First-principles data

Within r2SCAN+rVV10, the P-3m1 MgAl2C2 (0001)/I4/mmm SnF4 (001) interface is found to have a work of separation (WoS) of 1.26 J/m^2, a shortest interatomic distance across the interface of 1.69 Å and an interface dipole barrier of -4.02 eV.

the I-42m V3S (101)/P4_2/mnm TiO2 (101) interface was studied in r2SCAN+rVV10 (remark: this method failed a lab check: work of separation), where its work of separation (WoS) equals 2.61 J/m^2.

the I4/mcm W2B (001)/P-4m2 Ga2AsP (001) [zincblende (100)] interface was studied in r2SCAN+rVV10 (remark: this method failed a lab check: work of separation), where its work of separation (WoS) equals 3.16 J/m^2.

the GaP–a-Hf0.9Ga0.1O1.42N0.35 interface was studied in r2SCAN with hybrid band edges (remark: a learned potential made the glass; this method failed its lab check), where its electron injection barrier equals 0.871 eV and its hole injection barrier equals 1.639 eV.

Within r2SCAN, In replacing Ge or Si at the interface between Si0.5Ge0.5 and the Si(001) substrate (1.69·10¹⁴ at./cm²) (remark: the alloy is an ordered stand-in) is found to have an impurity energy at the interface relative to the Si interior of -0.28 eV, a segregation energy from bulk Si0.5Ge0.5 of 0.05 eV and an energy to move the dopant from the silicon interior to the Si0.5Ge0.5 interior of -0.33 eV.

Within r2SCAN+rVV10 with HSE06 band edges, Pt3Sn (111) on an AlF3 (11−20) substrate is found to have a Schottky barrier height for electrons of 1.89 eV.

Within r2SCAN, substitutional B on the Si site at the PdSi(001)/Si(111) interface (1.3·10¹⁴ at./cm²) (remark: an idealized interface; this method failed its lab check) is found to have a total energy with the impurity replacing Si in the interior of Si minus that with it at the main interface site of 0.48 eV, an E(Si site, 6th atomic layer of Si) − E(main interface site) of 0.40 eV, a relative energy (Si site in the 3rd Si atomic layer vs. main interface site) of 0.17 eV, a relative energy (Si site in the 2nd Si atomic layer vs. main interface site) of 0.00 eV, a substitutional impurity energy in the first atomic plane of silicon, referenced to the principal interfacial site of 0.01 eV and an energy for Si-site substitution in the PdSi interior with respect to the main interfacial site of 1.12 eV.

the Fd-3m YRh2 (111)/P-3m1 La2O3 (0001) interface was studied in r2SCAN+rVV10, where its shortest interatomic distance across the interface equals 2.11 Å and its interface dipole barrier equals 0.79 eV.

the Re2P/InAlP2 (001) interface was studied in r2SCAN, where its interfacial energy equals 1.40 J/m^2.

Within r2SCAN+rVV10, the P4_2/mnm V8N (100)/P4_2/mnm RuO2 (110) interface is found to have a work of separation (WoS) of 5.63 J/m^2, a shortest interatomic distance across the interface of 1.84 Å and a contact potential of -0.69 eV.

Cu(001) on Ti2N(111) (anti-rutile structure) was studied in r2SCAN+rVV10, where its interfacial cleavage energy equals 2.69 J/m^2, its effective work of adhesion min(W_sep, 2γ_metal) equals 2.69 J/m^2, its Young's contact angle equals 71 degrees and its interfacial distance equals 2.12 Å.

F-43m ErAuSn(110) on P-4m2 AlInAs2(112) [zincblende (110)] was studied in r2SCAN+rVV10, where its work of separation (WoS) equals 1.48 J/m^2, its shortest interatomic distance across the interface equals 2.55 Å and its interface dipole barrier equals -0.45 eV.

substitutional S on the Si site at the NiSi(212)/Si(001) interface (1.69·10¹⁴ at./cm²) was studied in r2SCAN (remark: the contact is strongly strained; a lone dopant may differ; an idealized interface; this method failed its lab check), where its segregation energy from bulk NiSi equals -1.14 eV.

the I4/mcm Zr2Si (211)/R-3m KNdTe2 (10-14) interface was studied in r2SCAN+rVV10, where its shortest interatomic distance across the interface equals 2.86 Å and its interface dipole barrier equals 0.74 eV.

the Fm-3m Al (111)/P-3m1 Ba5Ta4O15 (0001) interface was studied in r2SCAN+rVV10 (remark: this method failed a lab check: work of separation), where its work of separation (WoS) equals 0.54 J/m^2.

the crystalline Cr/a-HfO2 interface, with 4.5 O/nm² at the interface was studied in r2SCAN with HSE06 band edges (remark: a learned potential made the glass; doubtful), where its Schottky barrier height for holes equals 3.76 eV.

Within r2SCAN with HSE06 band edges, the crystalline V3NbC4/a-Al2O3 interface, with 2 O/nm² at the interface (remark: a learned potential made the glass; doubtful) is found to have a Schottky barrier height for holes of 3.209 eV.

In substituting for Si at the C54-TiSi2(111)/Si(001) interface (1.12·10¹⁴ at./cm²) was studied in HSE06 (remark: a nearly equal site gives another shift; an idealized interface; the same calculation in r2SCAN failed its lab check), where its impurity energy at the interface relative to the Si interior equals -1.33 eV, its E_interface − E_bulk(C54-TiSi2) of the dopant equals -1.67 eV, its impurity energy in bulk C54 TiSi2 referenced to bulk Si equals 0.34 eV and its dopant-induced shift of the electron Schottky barrier equals 0.14 eV.

crystalline Ru3Hf on amorphous ZrO2 was studied in r2SCAN with HSE06 band edges (remark: a learned potential made the glass; doubtful), where its Schottky barrier height for holes equals 3.904 eV.

Within r2SCAN with HSE06 band edges, HfB2 on InAlAs2(110) (remark: this method failed a lab check: a barrier's change between two contacts on one III–V crystal; this method failed a lab check: a barrier's change between two nitrides or other such compounds on Si or Ge) is found to have a Schottky barrier height for electrons of 0.53 eV and a Schottky barrier height for holes of 0.83 eV.

the interface of ZnS0.8125Te0.1875 with Zn0.6875Mg0.3125S on Hg0.25Zn0.75S(001) was studied in HSE06+SOC, where its conduction-band edge of Zn0.6875Mg0.3125S above that of ZnS0.8125Te0.1875 equals 0.071 eV, its valence-band edge of ZnS0.8125Te0.1875 above that of Zn0.6875Mg0.3125S equals 1.029 eV, its calculated band gap of ZnS0.8125Te0.1875 equals 2.460 eV and its calculated band gap of Zn0.6875Mg0.3125S equals 3.560 eV.

the Pbcm CaNb2O4 (010)/Ibam SiSe2 (100) heterojunction was studied in r2SCAN+rVV10 with HSE06 band edges, where its valence-band edge of CaNb2O4 above that of SiSe2 equals 2.53 eV and its conduction-band edge of CaNb2O4 above that of SiSe2 equals 1.96 eV.

Within r2SCAN, the Au3Ni/a-ZrO2 interface (remark: a learned potential made the glass; this method failed a lab check: effective work function on HfO₂) is found to have an effective work function (EWF) of 4.793 eV.

Within r2SCAN+rVV10, the Pnma Co2Si (001)/Fm-3m HoS (100) interface is found to have a work of separation (WoS) of 2.24 J/m^2, a shortest interatomic distance across the interface of 2.33 Å and a contact potential of 2.42 eV.